First-principles data

monoclinic Cs<sub>3</sub>NpO<sub>4</sub>(OH)<sub>2</sub>·3H<sub>2</sub>O in C2/c, #15, (11-1) surface plane, terminated by H over 2 Cs, CsO<sub>2</sub>, O, OH, 2 H, O<sub>3</sub>H, H, H and O<sub>2</sub>H
functional: r²SCAN
calculated band gap energy at the crystal face: 1.82 eV

HfSiO<sub>4</sub>, Fe<sub>i</sub> diffusion, zircon-type, +3 charge state, unpaired electrons: 5
functional: RPA+ on r²SCAN's orbitals
remark: this method missed its lab check
migration barrier along [0 0 1]: 0.40 eV

Zn<sub>0.371</sub>Cd<sub>0.629</sub>Se in F-43m, #216, chemically disordered alloy
functional: HSE
calculated energy gap: 1.79 eV

Pd5GaAs in P4/mmm, (001) surface, ending in half a plane of As over 2 Pd
functional: r²SCAN
directionally averaged tensile surface stress: 0.7 N/m

tetragonal AlCuS<sub>2</sub> in P-4m2, #115, S vacancy defect (Vac<sub>S</sub>)
functional: r²SCAN with HSE06 band edges
spectral width of the emission at room temperature (h⁺ capture, initial q = -1): 0.31 eV

beta-Si3N4 in P63/m, Mg on Si's site next to interstitial O
functional: PBE0
remark: Mg_Si–O_i can rearrange into a lower defect
association energy for Mg<sub>Si</sub>′ + O<sub>i</sub><sup>×</sup> → (Mg<sub>Si</sub>–O<sub>i</sub>)′ (> 0 is attractive): 1.06 eV
association energy for Mg<sub>Si</sub>′′ + O<sub>i</sub><sup>×</sup> → (Mg<sub>Si</sub>–O<sub>i</sub>)′′ (> 0 is attractive): 0.69 eV

CsNb4Br11 in Pmma, S on Br's site, site 4j at 0.09 0.5 0.22
functional: r²SCAN+rVV10 with HSE06 band edges
spectral width of the emission at room temperature (h⁺ capture, initial q = -1): 0.29 eV

wurtzite BeTe in P63mc, Te vacancy
functional: r²SCAN with HSE06 band edges
remark: further charges may be stable
zero-phonon energy for electron capture at a centre of charge +1: 1.66 eV
lattice relaxation energy for electron capture by the +1 charge state: 0.49 eV
mean phonon energy E<sub>ph</sub> for capture of an electron by the +1 charge state: 25 meV
lower bound on the Huang–Rhys factor S for electron capture in charge state +1: 19.1
classical barrier height E<sub>b</sub> for radiationless electron capture at defect charge +1: 0.70 eV
free-to-bound emission peak (radiative electron capture, initial q = +1): 1.17 eV